Simulation summary

At the PBE level, a two-dimensional structure of Sb2Te3 shows an electron affinity of 4.3 eV.
According to revPBE, a sheet of GeAsSe has an electron affinity of 3.6 eV.
At the revPBE level, a two-dimensional structure of W3Se5S (both in-plane lattice constants changed by +2%) (remark: doubtful) shows an electron affinity of 3.8 eV.
According to vdW-DF-C09, a two-dimensional structure of WSSe (remark: doubtful) has an electron affinity of 3.7 eV.
At the rSCAN level, a two-dimensional structure of GaTe (-0.75% uniaxial strain along the shortest lattice vector) shows an electron affinity of 3.8 eV.
At the PBE level, a two-dimensional structure of ordered SiAs0.5P0.5 (both in-plane lattice constants changed by +1%) (remark: doubtful) shows an electron affinity of 3.9 eV.
At the SCAN level, a sheet of AlN shows an electron affinity of 2.1 eV.
According to HSE06, a two-dimensional structure of ordered Ti0.5Zr0.5Se2 (at the lattice parameters of HfZrSe4) (remark: doubtful: the step to a band edge, which was taken from another method's bands, may not hold here) has an electron affinity of 5.1 eV.
According to PBE, a two-dimensional structure of PtS2 has an electron affinity of 4.7 eV.
At the HSE06@PBE level, a sheet of MoSSe (+3% biaxial strain in its plane) (remark: doubtful) shows an electron affinity of 3.9 eV.
At the r2SCAN level, a two-dimensional structure of BP shows an electron affinity of 4.2 eV.
According to r2SCAN, a two-dimensional structure of ordered Hf0.5Ti0.5S3 (both in-plane lattice constants changed by -2%) (remark: doubtful) has an electron affinity of 5.2 eV.
At the PBEsol level, a two-dimensional structure of BiSbI6 (both in-plane lattice constants changed by +0.8%) shows an electron affinity of 4.0 eV.
According to revPBE+D3, a two-dimensional structure of CaCdCl4 (uniaxially strained in-plane by +3%, normal to a shortest lattice vector, remaining dimensions unchanged) has an electron affinity of 4.0 eV.
At the PBEsol level, a sheet of Sn2PtS4Se2 (-1.6% biaxial strain in its plane) shows an electron affinity of 4.8 eV.
According to PBEsol, a two-dimensional structure of InS has an electron affinity of 4.5 eV.